{"formula": "monoclinic Co5Pd2Ni5", "sg": "C2/m", "case": "-3% (010) biaxial strain, out-of-plane dimension fixed", "xc": "DFT (r2SCAN)", "DOS within ~0.4 eV of EF [states/eV per atom]": 0.819, "spin polarisation near the Fermi level [%]": -68.05, "largest local spin magnetic moment μ_spin [Bohr magnetons]": 1.981, "total energy per atom referenced to zero strain [meV per atom]": 34.05, "average in-plane stress (tensile positive) [GPa]": -16.86}